First-principles data

- KBa5Po(BO3)3 (I4/mcm): HSE06 average volume per atom 18.9 A^3/atom
- La2Cu2Pb (Cmmm): r2SCAN volumetric mass density 8.18 g/cm³, energy above the convex hull of competing phases 62 meV atom⁻¹, cohesion energy 4.12 eV atom⁻¹, electronic DOS g(EF) 0.73 per eV per atom
- bismuth copper selenium oxide (P4/nmm): r2SCAN magnetic moment 0.00 μB/atom
- KYMnWO6 (P2_1): HSE06 (remark: the magnetic order is undecided) magnetic moment 0.00 μB/atom
- AgBe6Au11O24 (C2/m): DD-r2SCANH with spin-orbit coupling calculated energy gap 2.42 eV
- Li6MgTe4 (P-4m2): r2SCAN formation energy from the elements -1.15 eV atom⁻¹
- LaAuSn (F-43m): r2SCAN shear modulus G 30 GPa, tensile modulus 80 GPa
- GdYSc3GaO6(O2)3 (P1): r2SCAN formation energy from the elements -2.84 eV atom⁻¹
- TcSi (Pm-3m): r2SCAN shear modulus G 112 GPa, tensile modulus 294 GPa
- Ca3CdTe4O16 (P2): r2SCAN volumetric mass density 5.05 g/cm³, energy above the convex hull of competing phases 2 meV atom⁻¹, cohesion energy 4.35 eV atom⁻¹
- Ca2AgIO6 (Pnnm): HSE06 magnetic moment 0.00 μB/atom
- Pt2PbTe (Pmmn): r2SCAN formation energy from the elements -0.26 eV atom⁻¹
- GeWO4 (P2_13): r2SCAN volumetric mass density 5.49 g/cm³, cohesion energy 5.76 eV atom⁻¹
- CuZn23Mo7TcN32 (Cm): r2SCANh formation energy from the elements -0.31 eV atom⁻¹
- NaSrSbO4 (P21/c), (10-2) surface: r2SCAN specific surface energy 0.90 J/m^2
- SbSeS5 (P1), H_i: the study of a defect in DD-RSH-CAM (with r2SCAN+rVV10's lattice and size correction) E_f(H_i⁺) at the VBM (DD-RSH-CAM, relative to H2 gas) -0.13 eV
- BeGaB3O7 (P2_1/m): HSE06 calculated minimum direct band gap 6.95 eV, calculated energy gap including spin-orbit interaction 6.80 eV, volumetric mass density 4.09 g/cm³, energy above the convex hull of competing phases 40 meV atom⁻¹
- Hf2OsSi2 (P4/mbm), (211) surface: r2SCAN specific surface energy 2.21 J/m^2
- Fe6CoGe (R-3m): r2SCAN shear modulus G 70 GPa, tensile modulus 185 GPa
- (001)-oriented Cs2Th2Se5 surface (Cmc2_1): r2SCAN+rVV10 specific surface energy 0.30 J/m^2
- Ga16BiAs15 (P3m1): r2SCANh formation energy from the elements -0.43 eV atom⁻¹
- Ga5SbAs4 (Cmc2_1): the study of doping limits (r2SCAN, against HSE06's band edges) p-type doping limit above the VBM -1.30 eV, n-type dopability limit below the conduction-band minimum (CBM) -0.24 eV
- SnH6C2P2O6 (P63): optB86b-vdW average volume per atom 12.4 A^3/atom
- MnGa3O6 (P-1): r2SCAN shear modulus G 68 GPa, tensile modulus 180 GPa
- hexagonal YGaO3 (P63cm), (10-10) surface: r2SCAN specific surface energy 1.10 J/m^2
- (001)-oriented Mg5RhPd5Bi surface (P4/nmm): r2SCAN specific surface energy 0.46 J/m^2
- La4Os12Ir3As49 (R-3), interstitial H: r2SCAN binding energy of an extra hydrogen atom to the host lattice -1.16 eV, relaxation volume Ω_rel of an interstitial hydrogen atom 4.8 Å³, net cell magnetic moment change ΔM for one added H atom 0.00 μB
- TcTe7S4O27Cl (P1): r2SCAN+rVV10 average volume per atom 15.0 A^3/atom
- Tl2VO4(AsO4) (I-4m2): HSE06 calculated energy gap 2.54 eV
- KSc3O5 (P21/m): r2SCAN+rVV10 average volume per atom 13.6 A^3/atom
- TaCoIr2 (P4/mmm): r2SCAN shear modulus G 160 GPa, tensile modulus 403 GPa
- Tl2Ba2Cu3F12 (Pn-3): r2SCAN average volume per atom 15.1 A^3/atom